DFT results

WIr<sub>3</sub>Si<sub>4</sub> in P-6m2, hexagonal; r²SCAN; ΔE<sub>f</sub>: -0.28 eV/atom
AlSn<sub>2</sub>Se<sub>5</sub>F in C2/m, monoclinic; r2SCAN+rVV10; ΔE<sub>f</sub>: -1.00 eV/atom
Mn<sub>2</sub>C in Pnnm, orthorhombic; r2SCAN+rVV10; ΔE<sub>f</sub>: -0.10 eV/atom
Ba(BF<sub>4</sub>)F in P2<sub>1</sub>, monoclinic; r²SCAN; ΔE<sub>f</sub>: -3.65 eV/atom
Cu<sub>2</sub>Hg<sub>2</sub>SiSe<sub>5</sub> in C2, monoclinic; r2SCAN+rVV10; ΔE<sub>f</sub>: -0.29 eV/atom
Hf4O5H6 in P21/m; r²SCAN; ΔE<sub>f</sub>: -2.07 eV/atom
La2ZrO5 in C2/c; r²SCAN; ΔE<sub>f</sub>: -3.72 eV/atom
Ba<sub>3</sub>Zn<sub>2</sub>O<sub>5</sub> in Cmcm, orthorhombic; r²SCAN; ΔE<sub>f</sub>: -2.33 eV/atom